Calculated properties

orthorhombic LuTeCl (Pmmn, no. 59) by r²SCAN+D4 with independent particles and HSE06's gap => polarization anisotropy of the absorption onset 0.52 eV
cubic Rb3PO4 (P213, no. 198) by r²SCAN => net magnetic moment μ 0.00 μ_B/atom
rhombohedral ZrHgH2 (R-3m, no. 166) by r²SCAN => mean atomic volume 12.7 Å3/atom
tetragonal TlAlO2 (I-42d, no. 122) by r²SCAN+rVV10 => net magnetic moment μ 0.00 μ_B/atom